First-principles data

| Formula | Symmetry | Case | Functional | Remark | Relative energy E<sub>rel</sub> (reference: I4/mcm structure) [meV atom⁻¹] |
|---|---|---|---|---|---|
| CoGe<sub>2</sub> (cobalt digermanide) | I4/mmm, No. 139 | - | RPA@r2SCAN | - | 325.3 |
| CoSi<sub>2</sub> (cobalt disilicide) | C2/m, No. 12 | - | HSE06 | doubtful: it includes the strain energy of another functional's geometry | -4.37 |
| Zr<sub>2</sub>Si (dizirconium silicide) | P6<sub>3</sub>/mmc, No. 194 | - | RPA@r2SCAN | - | 200.4 |
| CdI2-type silicon disulfide | P-3m1, No. 164 | - | HSE06+D3(BJ) | doubtful: it includes the strain energy of another functional's geometry | 18.78 |
| Hf<sub>2</sub>Si (dihafnium silicide) | P-62m, No. 189 | - | TPSS | doubtful: it includes the strain energy of another functional's geometry | 77.21 |
| TlSe-type InGaSe2 | I4/mcm | started as P4/ncc | HSE03 | doubtful: it includes the strain energy of another functional's geometry | -31.80 |
| Ca<sub>2</sub>Ag | I4/mmm, No. 139 | - | r2SCAN-L | doubtful: it includes the strain energy of another functional's geometry | 21.80 |
| SnSe<sub>2</sub> (tin(IV) selenide) | Pa-3, No. 205 | - | rSCAN | doubtful: it includes the strain energy of another functional's geometry | -16.91 |
| Zr2Sn | Pnma | - | LDA | doubtful: it includes the strain energy of another functional's geometry | -54.14 |